Compound & Space group & System & Theory & G [GPa] & Modulus of elasticity [GPa] \\
\hline
Gd-Zn compound GdZn$_{2}$ & Imma & - & PBE & 27.3 & 71 \\
V2BeP & Amm2 & no spin & r2SCAN & 127 & 315 \\
Gd-Pt-Bi compound GdPtBi & F-43m & - & r2SCAN & 44 & 114 \\
Rh-Cu-Be compound Rh$_{2}$CuBe$_{3}$ & P-3m1 & - & r2SCAN & 110 & 279 \\
rubidium copper bromide (Rb$_{3}$Cu$_{4}$Br$_{12}$) & Im-3m & - & r2SCAN+rVV10 & 17 & 45 \\
praseodymium iron ruthenium silicide (PrFeRu$_{3}$Si$_{4}$) & I4/mmm & - & r2SCAN & 98.3 & 246 \\
lanthanum iron silicide (LaFe$_{4}$Si$_{12}$) & Im-3 & - & r2SCAN & 67 & 168 \\
YHf2CuGa2 & Cmcm & - & r2SCAN & 49 & 127 \\